First-principles data

We ran r2SCAN+rVV10 on InLa₃O₆ (Ia3̄) and found that its K_0 is 126 GPa.
We ran DFT (r2SCAN) on LiRhBi2 (P-3m1) and found that its K_0 is 46 GPa.
When CuZr₂Sb₃ (P4̄m2) is calculated with DFT (PBEsol), the K_0 is 104 GPa.
When Ta₂TiC₃ (Immm) is calculated with DFT (PBEsol), the K_0 is 320 GPa.